Calculated properties

Crystal, System, Functional, Remark, Result
antimony-doped Si3Ge (P-4m2) containing 1.9×10²⁰ cm⁻³ of substitutional Sb_Si (0.521% of that sublattice), "ordered alloy host, neutral dopants in a periodic supercell, site with 2 Si and 2 Ge neighbors, lattice fixed at undoped r2SCAN values, C2v site, without spin-orbit coupling", LAK on r²SCAN geometries, "not checked against measurements; another form is close in energy, and other methods may prefer it", band velocity at EF normalised to the undoped value after correction for band folding by the dopant array 0.99; spectral weight retained by the unfolded band at EF 98 %; fraction of the band's weight on antimony at the Fermi surface 1.7 %; pre-doping band weight on the replaced atom at EF 0.4 %
fluorine at the coincidence interface of copper (111) with silicon-terminated 3C-SiC(111), "area per solute 0.72 nm², supercell with 13:9 surface cells, rotation angle 13.9°, in-plane strains in SiC of -1.4% and -1.4%", DFT (r2SCAN), "this method missed its lab check; an idealized interface, with no sites tried inside the SiC; the conductor would break within itself first", "solute-induced change in the work of separation per solute atom in the Rice-Wang model, solute on the Cu side after fracture (negative = embrittling) -0.02 eV; ΔW_sep per unit area, solute staying with the Cu slab on separation 0.00 J m⁻²"